compound; symmetry; method; heat of formation [eV atom⁻¹]
GaAl2P3; P3m1; MACE-MPA-0 (machine-learned potential); -0.6
monoclinic PtRuNi2Si4; Pm, #6; PET-OMat-S (machine-learned potential); -0.6